Relaxed structures from a DFT study of SiH4 adsorbed on Si-terminated PtSi(011) (axes b < a < c) precovered with 5.1 F per nm²

They can include metastable forms and reference structures, such as a clean host or a free molecule. Learned potentials proposed many of the starting structures, and made any amorphous part.

A slab (F8H4Pt48Si49), relaxed in rev-vdW-DF2 with the first 48 atoms held:
109
Lattice="13.2958 0 0 -5.9615 11.8844 0 0 0 25" pbc="T T F"
Si 6.135 1.099 6
Si 12.101 1.52 6
Si 1.321 4.07 6
Si 7.286 4.491 6
Si -3.494 7.041 6
Si 2.472 7.462 6
Si 4.988 10.012 6
Si -2.342 10.433 6
Pt 3.877 0.831 6.859
Pt 8.06 2.352 6.859
Pt -0.938 3.802 6.859
Pt 3.245 5.323 6.859
Pt 7.544 6.773 6.859
Pt -1.569 8.294 6.859
Pt 2.729 9.744 6.859
Pt 6.912 11.265 6.859
Pt 10.164 0.376 7.21
Pt 1.167 1.826 7.21
Pt 5.35 3.347 7.21
Pt 9.648 4.797 7.21
Pt 0.535 6.318 7.21
Pt 4.834 7.768 7.21
Pt -4.279 9.289 7.21
Pt 0.019 10.739 7.21
Si 7.906 0.108 8.069
Si 10.422 2.658 8.069
Si 3.091 3.079 8.069
Si 5.607 5.629 8.069
Si -1.723 6.051 8.069
Si 0.793 8.601 8.069
Si 6.758 9.022 8.069
Si -4.021 11.572 8.069
Si 4.608 0.151 9.099
Si 7.124 2.701 9.099
Si -0.206 3.122 9.099
Si 2.31 5.672 9.099
Si 8.275 6.093 9.099
Si -2.505 8.643 9.099
Si 3.461 9.065 9.099
Si 5.977 11.615 9.099
Pt 0.567 0.984 9.958
Pt 4.866 2.433 9.958
Pt 9.049 3.955 9.958
Pt 0.051 5.405 9.958
Pt 4.234 6.926 9.958
Pt 8.533 8.376 9.958
Pt -0.58 9.897 9.958
Pt 3.719 11.347 9.958
Pt 6.939 0.468 10.271
Pt 11.174 1.954 10.268
Pt 2.124 3.438 10.268
Pt 6.363 4.926 10.269
Pt -2.691 6.411 10.271
Pt 1.548 7.898 10.271
Pt 5.792 9.38 10.271
Pt -3.266 10.867 10.27
Si 2.853 1.294 11.076
Si 8.931 1.645 11.084
Si -1.964 4.266 11.073
Si 4.121 4.615 11.076
Si 6.52 7.237 11.08
Si -0.695 7.587 11.079
Si 1.705 10.209 11.079
Si 7.788 10.556 11.078
Si -0.453 1.199 12.286
Si 5.525 1.618 12.292
Si 8.026 4.177 12.294
Si 0.709 4.594 12.286
Si 3.211 7.15 12.288
Si 9.189 7.56 12.292
Si -1.6 10.118 12.29
Si 4.375 10.53 12.289
Pt 10.498 0.953 13.065
Pt 1.536 2.381 13.065
Pt 5.677 3.926 13.071
Pt 10.021 5.352 13.071
Pt 0.867 6.9 13.073
Pt 5.204 8.325 13.071
Pt -3.946 9.867 13.073
Pt 0.391 11.297 13.074
Pt 3.569 0.414 13.166
Pt 7.832 1.895 13.183
Pt -1.238 3.384 13.156
Pt 3.01 4.862 13.163
Pt 7.234 6.358 13.171
Pt -1.801 7.833 13.17
Pt 2.421 9.33 13.17
Pt 6.681 10.801 13.169
Si 1.302 0.143 14.104
Si 3.778 2.712 14.099
Si 9.802 3.111 14.1
Si -1.027 5.682 14.103
Si 4.961 6.089 14.101
Si 7.454 8.655 14.108
Si 0.155 9.058 14.108
Si 2.641 11.626 14.108
F 1.047 0.28 15.681
F 3.984 2.547 15.681
F 9.623 3.229 15.69
F -0.793 5.505 15.679
F 4.688 6.226 15.675
F 7.687 8.482 15.685
F -0.102 9.192 15.685
F 2.88 11.459 15.685
H 6.868 2.571 16.326
H 7.34 4.941 16.418
Si 6.954 3.753 17.237
H 5.623 3.996 17.859
H 7.982 3.504 18.284

A slab (F8H4Pt48Si49), relaxed in rev-vdW-DF2 with the first 48 atoms held:
109
Lattice="13.2958 0 0 -5.9615 11.8844 0 0 0 25" pbc="T T F"
Si 6.135 1.099 6
Si 12.101 1.52 6
Si 1.321 4.07 6
Si 7.286 4.491 6
Si -3.494 7.041 6
Si 2.472 7.462 6
Si 4.988 10.012 6
Si -2.342 10.433 6
Pt 3.877 0.831 6.859
Pt 8.06 2.352 6.859
Pt -0.938 3.802 6.859
Pt 3.245 5.323 6.859
Pt 7.544 6.773 6.859
Pt -1.569 8.294 6.859
Pt 2.729 9.744 6.859
Pt 6.912 11.265 6.859
Pt 10.164 0.376 7.21
Pt 1.167 1.826 7.21
Pt 5.35 3.347 7.21
Pt 9.648 4.797 7.21
Pt 0.535 6.318 7.21
Pt 4.834 7.768 7.21
Pt -4.279 9.289 7.21
Pt 0.019 10.739 7.21
Si 7.906 0.108 8.069
Si 10.422 2.658 8.069
Si 3.091 3.079 8.069
Si 5.607 5.629 8.069
Si -1.723 6.051 8.069
Si 0.793 8.601 8.069
Si 6.758 9.022 8.069
Si -4.021 11.572 8.069
Si 4.608 0.151 9.099
Si 7.124 2.701 9.099
Si -0.206 3.122 9.099
Si 2.31 5.672 9.099
Si 8.275 6.093 9.099
Si -2.505 8.643 9.099
Si 3.461 9.065 9.099
Si 5.977 11.615 9.099
Pt 0.567 0.984 9.958
Pt 4.866 2.433 9.958
Pt 9.049 3.955 9.958
Pt 0.051 5.405 9.958
Pt 4.234 6.926 9.958
Pt 8.533 8.376 9.958
Pt -0.58 9.897 9.958
Pt 3.719 11.347 9.958
Pt 6.936 0.468 10.266
Pt 11.177 1.952 10.26
Pt 2.123 3.442 10.261
Pt 6.359 4.929 10.274
Pt -2.683 6.398 10.278
Pt 1.55 7.9 10.269
Pt 5.789 9.382 10.271
Pt -3.27 10.869 10.268
Si 2.852 1.298 11.069
Si 8.928 1.651 11.064
Si -1.946 4.249 11.124
Si 4.116 4.618 11.078
Si 6.516 7.242 11.081
Si -0.696 7.589 11.071
Si 1.704 10.211 11.076
Si 7.782 10.561 11.079
Si -0.472 1.224 12.289
Si 5.507 1.632 12.286
Si 8.01 4.196 12.275
Si 0.708 4.612 12.302
Si 3.214 7.159 12.29
Si 9.177 7.57 12.283
Si -1.604 10.133 12.28
Si 4.372 10.54 12.289
Pt 10.481 0.978 13.037
Pt 1.535 2.397 13.036
Pt 5.673 3.937 13.08
Pt 10.008 5.366 13.081
Pt 0.864 6.927 13.061
Pt 5.2 8.336 13.078
Pt -3.951 9.879 13.068
Pt 0.383 11.308 13.068
Pt 3.566 0.423 13.164
Pt 7.806 1.901 13.152
Pt 3.01 4.873 13.169
Pt 7.228 6.371 13.177
Pt -1.818 7.856 13.154
Pt 2.419 9.344 13.171
Pt 6.671 10.816 13.168
Pt -1.244 3.425 13.276
Si 1.297 0.154 14.076
Si 3.773 2.723 14.103
Si 9.72 3.131 14.074
Si -1.035 5.756 14.111
Si 4.962 6.097 14.112
Si 7.45 8.671 14.109
Si 0.146 9.077 14.1
Si 2.633 11.642 14.093
H -0.848 2.933 15.338
F 1.051 0.309 15.659
F 3.987 2.552 15.685
F 9.499 3.221 15.665
F -0.78 5.666 15.696
F 4.701 6.232 15.689
F 7.686 8.508 15.688
F -0.113 9.201 15.679
F 2.882 11.496 15.672
Si -0.75 2.66 16.85
H 12.039 1.276 17.047
H 0.686 2.799 17.208
H -1.597 3.66 17.545

A slab (F8H4Pt48Si49), relaxed in rev-vdW-DF2 with the first 48 atoms held:
109
Lattice="13.2958 0 0 -5.9615 11.8844 0 0 0 25" pbc="T T F"
Si 6.135 1.099 6
Si 12.101 1.52 6
Si 1.321 4.07 6
Si 7.286 4.491 6
Si -3.494 7.041 6
Si 2.472 7.462 6
Si 4.988 10.012 6
Si -2.342 10.433 6
Pt 3.877 0.831 6.859
Pt 8.06 2.352 6.859
Pt -0.938 3.802 6.859
Pt 3.245 5.323 6.859
Pt 7.544 6.773 6.859
Pt -1.569 8.294 6.859
Pt 2.729 9.744 6.859
Pt 6.912 11.265 6.859
Pt 10.164 0.376 7.21
Pt 1.167 1.826 7.21
Pt 5.35 3.347 7.21
Pt 9.648 4.797 7.21
Pt 0.535 6.318 7.21
Pt 4.834 7.768 7.21
Pt -4.279 9.289 7.21
Pt 0.019 10.739 7.21
Si 7.906 0.108 8.069
Si 10.422 2.658 8.069
Si 3.091 3.079 8.069
Si 5.607 5.629 8.069
Si -1.723 6.051 8.069
Si 0.793 8.601 8.069
Si 6.758 9.022 8.069
Si -4.021 11.572 8.069
Si 4.608 0.151 9.099
Si 7.124 2.701 9.099
Si -0.206 3.122 9.099
Si 2.31 5.672 9.099
Si 8.275 6.093 9.099
Si -2.505 8.643 9.099
Si 3.461 9.065 9.099
Si 5.977 11.615 9.099
Pt 0.567 0.984 9.958
Pt 4.866 2.433 9.958
Pt 9.049 3.955 9.958
Pt 0.051 5.405 9.958
Pt 4.234 6.926 9.958
Pt 8.533 8.376 9.958
Pt -0.58 9.897 9.958
Pt 3.719 11.347 9.958
Pt 6.936 0.468 10.266
Pt 11.177 1.952 10.26
Pt 2.123 3.442 10.261
Pt 6.36 4.929 10.274
Pt -2.683 6.398 10.278
Pt 1.549 7.9 10.268
Pt 5.789 9.382 10.271
Pt -3.269 10.869 10.268
Si 2.852 1.298 11.07
Si 8.928 1.65 11.065
Si -1.947 4.25 11.122
Si 4.116 4.618 11.078
Si 6.517 7.241 11.081
Si -0.696 7.589 11.071
Si 1.704 10.211 11.076
Si 7.782 10.561 11.079
Si -0.472 1.223 12.289
Si 5.508 1.632 12.286
Si 8.011 4.195 12.276
Si 0.708 4.611 12.302
Si 3.214 7.158 12.29
Si 9.178 7.569 12.283
Si -1.604 10.132 12.281
Si 4.373 10.54 12.289
Pt 10.481 0.978 13.039
Pt 1.536 2.396 13.037
Pt 5.674 3.936 13.08
Pt 10.009 5.365 13.081
Pt 0.865 6.926 13.062
Pt 5.2 8.336 13.078
Pt -3.95 9.878 13.068
Pt 0.384 11.308 13.068
Pt 3.566 0.423 13.164
Pt 7.807 1.9 13.153
Pt 3.01 4.872 13.169
Pt 7.228 6.371 13.177
Pt -1.817 7.855 13.155
Pt 2.42 9.344 13.171
Pt 6.672 10.815 13.168
Pt -1.244 3.423 13.272
Si 1.298 0.153 14.077
Si 3.774 2.723 14.104
Si 9.723 3.13 14.076
Si -1.034 5.753 14.111
Si 4.962 6.097 14.112
Si 7.45 8.671 14.109
Si 0.146 9.076 14.101
Si 2.633 11.642 14.094
H -0.845 2.922 15.36
F 1.051 0.307 15.66
F 3.988 2.552 15.685
F 9.5 3.223 15.666
F -0.78 5.662 15.696
F 4.702 6.231 15.689
F 7.686 8.507 15.687
F -0.112 9.201 15.679
F 2.882 11.494 15.672
Si -0.738 2.66 16.871
H 12.059 1.276 17.088
H 0.7 2.807 17.223
H -1.584 3.661 17.567
